First-principles data

Task: estimate the r2SCAN result for a (211)-oriented cubic Os$_2$NbZr surface (Fm-3m).
Answer: WF 3.9 eV

Task: estimate the r2SCAN result for the (100) surface of ZrPdP (Pnma).
Answer: WF 3.2 eV

Task: estimate the r2SCAN result for a (11-20)-oriented trigonal Al$_2$ZnPd$_2$ surface (P-3m1).
Answer: WF 4.6 eV

Task: estimate the r2SCAN result for a (001)-oriented D022 Pt$_3$V surface (I4/mmm).
Answer: WF 4.9 eV

Q: What does r2SCAN give for a (112)-oriented tetragonal Cu$_2$MgSi$_2$ surface (I4/mmm)?
A: The WF is 4.7 eV.

Q: What does r2SCAN give for a (11-22)-oriented hexagonal BeScB surface (P6$_3$/mmc)?
A: The WF is 3.0 eV.

Q: What does r2SCAN give for a (101)-oriented α-MoSi$_2$ surface (I4/mmm)?
A: The WF is 5.1 eV.
When MoSi2 (I4/mmm) is measured, the work function is 4.73 eV.

Q: What does r2SCAN give for a (010)-oriented orthorhombic BeMo surface (Cmcm)?
A: The WF is 5.0 eV.

Task: estimate the r2SCAN result for a (211)-oriented CsCl-type PdY surface.
Answer: WF 3.1 eV

Q: What does r2SCAN give for a (103)-oriented tetragonal CdZr$_2$ surface (I4/mmm)?
A: The WF is 4.2 eV.

Task: estimate the r2SCAN result for a (10-11)-oriented hexagonal PdB surface (P6$_3$/mmc).
Answer: WF 5.3 eV

Q: What does r2SCAN give for a (110)-oriented orthorhombic CdAuNb$_4$ surface (Cmmm)?
A: The WF is 4.0 eV.